two-layer V$_{2}$NiSe$_{4}$ slab by r2SCAN+rVV10 → gap between the layers' outermost nuclei 3.039 Å